Calculated properties

RPBE//r²SCAN+rVV10 run on fluorinated α-phase Al2O3(0001) with 10.2 F per square nanometre, reaction Al* + 3 F* + SiBr4(g) → Al vacancy + AlF2Br(g) + SiFBr3(g) at a top Al atom (originally bonded to 3 F and 3 O), surface: rebuilt, cell area: 1.37 nm² (remark: r2SCAN+rVV10 missed its lab check on which materials etch; the starting site has a lower form; the surface has many rebuilt forms, and lower ones may exist) finished: overall reaction energy per atom removed = 2.58 eV
r²SCAN+rVV10 run on solid FeCl2 (C2/m), etch reaction FeCl2(s) + 2 PMe3(g) → FeCl2(PMe3)2(g) finished: overall reaction energy per atom removed = -0.64 eV
HSE06-D3(BJ)//r²SCAN+rVV10 run on bare bixbyite In2O3(111), reaction In* + 3 Hacac(g) → In vacancy holding 3 H + In(acac)3(g) at a top In atom (originally bonded to 5 O), 1.78 nm² cell (remark: r2SCAN+rVV10 missed its lab check on which materials etch) finished: overall reaction energy per atom removed = -0.94 eV
HSE06-D3(BJ)//r²SCAN+rVV10 run on clean β-Ga2O3(010) surface, reaction Ga* + 3 HCl(g) + TMEDA(g) → Ga vacancy holding 3 H + GaCl3(TMEDA)(g) (TMEDA = tetramethylethylenediamine) at a top Ga atom (originally bonded to 3 O), 1.37 nm^2 surface supercell (remark: not checked against measurements; the surface is metastable, as it has a lower form) finished: overall reaction energy per atom removed = -5.59 eV
ωB97M-V//r²SCAN+rVV10 run on solid NiCl2 (R-3m), etch reaction NiCl2(s) + 2 N2H4(g) → NiCl2(N2H4)2(g) (remark: only r2SCAN+rVV10 has a lab check's verdict; another spin state is close in energy) finished: overall reaction energy per atom removed = 0.09 eV
r²SCAN+rVV10 run on solid GaF3 (R-3c), etch reaction GaF3(s) + 2 Hacac(g) → GaF(acac)2(g) + 2 HF(g) finished: overall reaction energy per atom removed = 1.80 eV
HSE06-D3(BJ)//r²SCAN+rVV10 run on fluorinated (-111) facet of m-ZrO2 carrying 18.0 F per square nanometre, reaction Zr* + 4 F* + 4 C2H6(g) → Zr vacancy + Zr(C2H5)4(g) + 4 HF(g) at a top Zr atom (originally bonded to already come out onto the surface, 6.4 Å from its site, and has 6 F), surface: rebuilt, cell area: 1.33 nm² (remark: r2SCAN+rVV10 missed its lab check on which materials etch; the surface has many rebuilt forms, and lower ones may exist; the surface is metastable, as it has a lower form) finished: overall reaction energy per atom removed = 12.30 eV
HSE06-D3(BJ)//r²SCAN+rVV10 run on YF3(010), reaction Y* + 3 F* + 2 HNMe2(g) → Y vacancy + YF(NMe2)2(g) + 2 HF(g) at a top Y atom (originally bonded to 8 F), 1.66 nm^2 surface supercell (remark: r2SCAN+rVV10 missed its lab check on which materials etch) finished: overall reaction energy per atom removed = 8.69 eV
RPBE//r²SCAN+rVV10 run on α-AlF3(01-12) with one added AlF3 unit, reaction Al* + 3 F* + 2 PMe3(g) → AlF3(PMe3)2(g) at the added Al atom (originally bonded to 5 F), 1.92 nm² cell (remark: not checked against measurements) finished: overall reaction energy per atom removed = 0.21 eV
HSE06-D3(BJ)//r²SCAN+rVV10 run on amorphous HfF4, reaction Hf* + 4 F* + H2(g) → Hf vacancy + HfHF3(g) + HF(g) at a top Hf atom (originally bonded to 6 F), 1.39 nm^2 surface supercell (remark: r2SCAN+rVV10 missed its lab check on which materials etch; one site of one small amorphous model) finished: overall reaction energy per atom removed = 4.68 eV
RPBE//r²SCAN+rVV10 run on β-ZrF4(100), reaction Zr* + 4 F* + H(Me2amd)(g) → Zr vacancy + ZrF3(Me2amd)(g) + HF(g) (Me2amd = N,N'-dimethylacetamidinate) at a top Zr atom (originally bonded to 6 F), 1.54 nm² cell (remark: r2SCAN+rVV10 missed its lab check on which materials etch) finished: overall reaction energy per atom removed = 1.21 eV
r²SCAN+rVV10 run on β-ZrF4(100), reaction Zr* + 4 F* + 2 Sn(acac)2(g) → Zr vacancy + ZrF2(acac)2(g) + 2 SnF(acac)(g) at a top Zr atom (originally bonded to 6 F), 1.54 nm² cell (remark: this method missed its lab check on which materials etch) finished: overall reaction energy per atom removed = 2.56 eV
ωB97M-V//r²SCAN+rVV10 run on bare (10-10) face of hexagonal wurtzite ZnO, reaction Zn* + 2 HCl(g) + pyridine(g) → Zn vacancy holding 2 H + ZnCl2(py)(g) (py = pyridine) at a top Zn atom (originally bonded to 3 O), 1.34 nm^2 surface supercell (remark: not checked against measurements) finished: overall reaction energy per atom removed = -2.38 eV
ωB97M-V//r²SCAN+rVV10 run on LaF3(0001), reaction La* + 3 F* + HNMe2(g) → La vacancy + LaF2(NMe2)(g) + HF(g) at a top La atom (originally bonded to 9 F), 1.33 nm^2 surface supercell (remark: r2SCAN+rVV10 missed its lab check on which materials etch) finished: overall reaction energy per atom removed = 8.03 eV
r²SCAN+rVV10 run on CuCl2(001), reaction Cu* + 2 Cl* + H2(g) → Cu vacancy + CuHCl(g) + HCl(g) at a top Cu atom (originally bonded to 4 Cl), 1.67 nm² cell (remark: this method missed its lab check on which materials etch; a lower magnetic state may exist) finished: overall reaction energy per atom removed = 4.83 eV
rev-vdW-DF2//r²SCAN+rVV10 run on am-HfO2 with 6.7 F per nm² of surface, reaction Hf* + 4 F* + HBr(g) → Hf vacancy + HfF3Br(g) + HF(g) at a top Hf atom (originally bonded to 5 F and 1 O), 1.19 nm^2 surface supercell (remark: r2SCAN+rVV10 missed its lab check on which materials etch; one patch of a glass that a learned potential made; the surface is metastable, as it has a lower form) finished: overall reaction energy per atom removed = 3.62 eV